Computed values

monoclinic aluminium niobate
functional: r2SCAN+rVV10
density ρ: 4.35 g/cm³
energy of cohesion: 6.78 eV per atom